DFT results

the gas-phase reaction TiCp2Et2 → TiCp2HEt + C2H4 was studied in transition-state theory on ωB97M(2)//PBE0-D3(BJ) (remark: not checked against measurements), where its log10[k∞(200 °C)/s⁻¹] equals -1.4, its log10[k∞(300 °C)/s⁻¹] equals 1.1 and its log10[k∞(400 °C)/s⁻¹] equals 2.9.

Within r²SCAN on r²SCAN+rVV10 geometries, a B atom (bonded to 3 F, and to O of the surface) of intact adsorbed BF3 on OH-terminated m-HfO2(-111) (terminal OH: 2.3 nm⁻², bridging OH: 2.3 nm⁻²) (coverage 0.76 per nm²) is found to have a Bader charge on B in the ground state of 2.45 e, an atoms-in-molecules (AIM) charge on B with the core vacancy present and its charge counted of 2.30 e and a ΔN_Bader of the adsorbate (core-hole state minus ground state, overestimates charge transfer) of 0.47.